First-principles data

compound; space group; case; functional; result
Ti2AlN; P63/mmc, hexagonal; Mn atom occupying an Al lattice site (Mn_Al); RPBE on r²SCAN geometries; magnetic moment of Mn 3.30 μB
Ir (iridium); Fm-3m, cubic; Mn-N pair (Mn on Ir's site and interstitial N), separated by 3.22 Å, 2 host atoms adjacent to both, 4 Ir around N, 108-site supercell; r2SCAN; "magnetic moment of Mn 3.60 μB; magnetic moment of N 0.00 μB"
RhSi (rhodium silicide); Pnma, orthorhombic; Mn hopping between interstitial positions, lattice parameters b < a < c; RPBE on r²SCAN geometries; magnetic moment of Mn (in the lowest state) 2.15 μB